Simulation summary

The Pt$_{Si}$ defect in TaSi$_{2}$ [#180] (rich conditions defined by equilibrium with the elemental solids or by vacancy formation energies falling to zero, other intermetallic or compound phases disregarded) was studied in DFT-r2SCAN (remark: not checked against measurements), where its dissolution energy of Pt from bulk Pt (Ta-rich) equals -0.23 eV and its dissolution energy of Pt from bulk Pt (Si-rich) equals 0.46 eV. Within r²SCAN+rVV10//rev-vdW-DF2, HI(ads) on Si-terminated WSi$_{2}$(112), tetragonal phase (remark: the same calculation in rev-vdW-DF2 missed its lab check on binding energies; some starts fell apart, so it may be short-lived) is found to have a harmonic ΔG$_{ads}$ at 200 °C, 10 Pa of 0.70 eV, a harmonic ΔG$_{ads}$ at 300 °C, 10 Pa of 0.91 eV and a harmonic ΔG$_{ads}$ at 400 °C, 10 Pa of 1.13 eV. An O atom (of a hydroxyl; neighbours Ga at 1.89 Å (which has 4 O), Ga at 1.89 Å (4 O); H at 1.005 Å; 1.0 Å from the defect) at interstitial H (charge +1; as a hydroxyl; nearest metals Ga at 2.4 Å, Zn at 2.6 Å, Ga at 2.6 Å, Ga at 3.1 Å and Zn at 3.1 Å) in non-crystalline InGaZnO$_{4}$ was studied in LAK ΔSCF on r²SCAN geometries (remark: a learned potential made the glass; without the cell's charged background, about 0.2 eV higher per unit of positive charge), where its O 1s chemical shift in binding energy, referenced to the average of all O sites in the defect-free film equals 2.47 eV. Within HISS, the Br$_{O}$ defect in m-HfO$_{2}$ (O site with Hf coordination number 3 and average bond distance 2.08 Å, supercell moment 1 μB for charge 0, 0 μB for charge -1) is found to have a mass-weighted atomic displacement between the relaxed 0 and -1 charge states of 2.01 amu^½ Å and a largest atomic displacement between the 0 and -1 charge states of 0.13 Å. Within RPBE//rev-vdW-DF2, the reaction SiF2I* → SiFI* + F* on Co/Si-terminated CoSi(100) (remark: not checked against measurements) is found to have a reaction energy for separately adsorbed reactants and products of 0.55 eV. Within LAK, CaHgPb [#194] (structure optimized with r2SCAN) is found to have a ⟨v$_{F}$⟩ of 7.94 ×10⁵ m/s. An F atom (bonded to C) of intact adsorbed CF3COOH on pristine TiN(100) (surface coverage 0.86 nm⁻²) was studied in RPBE ΔSCF on r²SCAN+rVV10 geometries (remark: its lab check passed, but had no case like this; at best metastable, as a reacted form is lower; the hole is probably overscreened in this small cell), where its Fermi-referenced F 1s XPS binding energy calibrated to a single measured peak equals 689.38 eV. Ni2AuSn4 [R-3m] (r2SCAN structure) was studied in DFT-PBEsol, where its Sharvin conductance per unit area through the (0001) plane equals 0.457 ×10¹⁵ S/m², its Sharvin conductance per unit area through the (10-10) plane equals 0.692 ×10¹⁵ S/m², its Sharvin conductance per unit area through the (11-20) plane equals 0.671 ×10¹⁵ S/m² and its Sharvin conductance per unit area through the (10-11) plane equals 0.691 ×10¹⁵ S/m². A Cl atom (in ClMoO2; bonded to Mo) of the adsorbed product of the step O-H* + MoO2Cl2 → O-MoO2Cl* + HCl on Si(100)-2×1 surface saturated with H–Si–Si–OH dimers, all oriented the same way within a row (surface coverage 0.85 nm⁻²) was studied in r²SCAN ΔSCF on r²SCAN+rVV10 geometries (remark: not checked against measurements; the product may have lower forms; less sure, as electrons probably drifted into a level that the hole pulls down), where its Cl 2p3/2 binding energy shift relative to Cl bonded to Mo in gas-phase MoO$_{2}$Cl$_{2}$ equals -2.53 eV and its final-state contribution to the Cl 2p3/2 core-level shift relative to Cl bonded to Mo in gas-phase MoO$_{2}$Cl$_{2}$ equals -1.48 eV. wurtzite GaN with 8.33% Sc on the cation sublattice ((0001) film, +3% biaxial strain, one Ga$_{44}$Sc$_{4}$N$_{48}$ SQS, lowest-barrier unconstrained switching path found, 48 f.u.) was studied in r²SCAN+rVV10, where its volume per cation site at the transition state equals 24.30 Å3, its transition-state c/a ratio equals 1.559 and its calculated VBM–CBM gap (at the transition state) equals 1.97 eV. Within PBEsol ΔSCF on HSE06 geometries, an In atom (bonded to 5 O at 2.04 to 2.19 Å; 3.1 Å from the defect's centre; 3.4 Å into the amorphous InGa3Zn2O8 from the interface) at C on O's site with added H (charge +4; spin moment 1 μB; 1.0 Å into the amorphous InGa3Zn2O8 from the interface) in a stack of amorphous HfO$_{2}$ on an amorphous InGa$_{3}$Zn$_{2}$O$_{8}$ substrate (remark: atoms' shifts narrowly missed their lab check; one small model of the interface; includes a wider rearrangement of the stack; atoms move off their sites; a lower structure may be missing) is found to have a ΔE$_{B}$^initial(In 3d) vs. the same atom without the defect of 0.67 eV and a final-state contribution to the In 3d core-level shift relative to the same atom without the defect of -0.12 eV. Within r²SCAN+rVV10 + spin-orbit coupling, molybdenum vacancy in free-standing single-layer 2H-MoS$_{2}$ (remark: such values missed their lab check) is found to have a trap level E$_{t}$ − E$_{v}$ (−/2−) of 1.90 eV, a trap depth E$_{c}$ − E$_{t}$ (−/2−) of -0.17 eV and a (-1/-2) transition level referenced to vacuum of -4.22 eV. Within PBEsol ΔSCF on r²SCAN geometries, an N atom (bonded to 5 Ti at 2.06 to 2.15 Å and 1 Y at 2.87 Å; bonded to the added Y; in the electrode's outer plane) at Y on Hf's site (2.8 Å into the monoclinic HfO2(010) from the electrode's outer plane) in a stack of monoclinic HfO$_{2}$(010) sandwiched between TiN(001) electrodes (remark: atoms' shifts narrowly missed their lab check; one small model of the interface; the stack has a lower, rebuilt form) is found to have an E$_{B}$(N 1s, with defect) − E$_{B}$(N 1s, same atom without defect) of -0.01 eV, a ΔE$_{B}$^initial(N 1s) vs. the same atom without the defect of -0.01 eV and a final-state contribution to the N 1s core-level shift relative to the same atom without the defect of 0.00 eV. the electron-induced dipolar dissociation of gaseous SiF(NH$_{2}$)$_{3}$ into F⁻ and Si(NH$_{2}$)$_{3}$⁺ was studied in PBE0-D3(BJ)//ωB97X-D3(BJ) (remark: not checked against measurements), where its reaction threshold energy from thermochemistry at 0 K equals 8.97 eV. Within binary-encounter-Bethe (BEB) theory on Hartree-Fock orbitals with an ωB97M-V threshold, gaseous CF2I (name: difluoroiodomethyl radical) (remark: not checked against measurements) is found to have a total ionization cross section at an incident electron energy of 10 eV of 0.0830 Å², a total ionization cross section at an incident electron energy of 12 eV of 0.515 Å², a total ionization cross section at an incident electron energy of 15 eV of 1.56 Å², a total ionization cross section at an incident electron energy of 20 eV of 3.05 Å², a total ionization cross section at an incident electron energy of 30 eV of 5.36 Å² and a total ionization cross section at an incident electron energy of 50 eV of 7.37 Å². SiMeCl3 adsorbed on bare C54-TiSi2(001) (coverage 0.64 per nm², intact) was studied in r²SCAN+rVV10 (remark: not checked against measurements; the thin slab distorts; the surface is metastable, as it has a lower form; at best metastable, as a reacted form is lower in r2SCAN+rVV10), where its energy of adsorption, negative when adsorption is favorable equals -0.82 eV. Within RPBE//rev-vdW-DF2, Al(CH$_{3}$) adsorbed on Ni(111) (surface cell area 0.85 nm²) (remark: not checked against measurements) is found to have an E$_{f}$ per adsorbate at 9.4 nm⁻² (average, referenced to Al(s), CH$_{4}$(g) and H$_{2}$(g)) of -0.05 eV and an E$_{f}$ per adsorbate at 10.6 nm⁻² (average, referenced to Al(s), CH$_{4}$(g) and H$_{2}$(g)) of 0.15 eV. Within ωB97M-V//PBE0-D3(BJ), the gas-phase reaction YCp2(iPr) → YCp2 + iPr (remark: not checked against measurements) is found to have a ΔH$_{diss}$(298 K) of the bond of 263.2 kJ/mol, a ΔG$_{r}$ at 298 K and 1 bar of 206 kJ/mol, a ΔG$_{r}$ at 500 K and 1 bar of 165 kJ/mol and a ΔG$_{r}$ at 700 K and 1 bar of 125 kJ/mol. Within r²SCAN on r²SCAN+rVV10 geometries, the reaction Si-CH3 + HBr → Si-Br + CH4 of one molecule with one Si-CH3 bond in amorphous SiCN:H dielectric whose H atomic fraction is 39% (represented by Si$_{36}$N$_{22}$C$_{28}$H$_{54}$) (one bond selected for low E$_{TS}$, r = 1.87 Å, θ(Si–C–X) = 111°/111°/112°, nearest neighbors of attacked Si: 1 N and 3 C, of leaving C: 3 H and 1 Si) (remark: the same calculation in r2SCAN+rVV10 missed its lab check on reaction energies; the glass is a bond-switching model) is found to have a reaction energy ΔE (from the isolated molecule and bare glass, byproduct released as gas, negative if favorable) of -1.30 eV. a pair of neutral Ir and Tl atoms in vacuum (classical trajectories on the repulsive branch of the lowest potential curve found, at the stated c.m. energy) was studied in scalar-relativistic MP2 (remark: not checked against measurements; less sure, as one determinant describes the pair poorly), where its σ$_{m}$ at 100 eV equals 5.92 Å² and its σ$_{m}$ at 300 eV equals 3.97 Å². gas-phase ligand exchange between WF$_{6}$ and SiH$_{2}$I$_{2}$ to form WF$_{5}$I and SiH$_{2}$FI was studied in PBE0-D3(BJ)//ωB97X-D3(BJ) (remark: not checked against measurements), where its Δ‡H at 298 K (singlet PES, referenced to separated reactants) equals 123.1 kJ/mol. an isolated pair of neutral Ar and Tl atoms (lowest electronic state found, relative to the separate atoms) was studied in scalar-relativistic Hartree-Fock (remark: not checked against measurements; lacks spin-orbit coupling, which matters here), where its pair interaction energy at an interatomic distance of 1.6 Å equals 20.18 eV, its pair interaction energy at an interatomic distance of 1.8 Å equals 10.38 eV, its pair interaction energy at an interatomic distance of 2 Å equals 5.480 eV, its pair interaction energy at an interatomic distance of 2.2 Å equals 2.957 eV, its pair interaction energy at an interatomic distance of 2.4 Å equals 1.620 eV and its pair interaction energy at an interatomic distance of 2.6 Å equals 0.895 eV. Within DD-PBE0, N on O's site in amorphous In-Ga-Zn oxide (In:Ga:Zn = 3:2:1) (at an O site originally bonded to Ga at 1.82 Å, Zn at 1.88 Å, In at 2.14 Å, Fermi level at the conduction band minimum, against ½N2 and ½O2) (remark: a learned potential made the glass; not checked against measurements, and a related check on crystals missed; one site in one model) is found to have a formation energy in charge state +1 of 4.77 eV and a formation energy in charge state -1 of 4.10 eV. Within PBE0-D3(BJ)//ωB97X-D3(BJ), the ionizing electron–Si(O)H(OH) collision producing Si(O)H + OH⁺ + 2e in the gas phase (remark: not checked against measurements) is found to have a reaction threshold energy from thermochemistry at 0 K of 18.18 eV.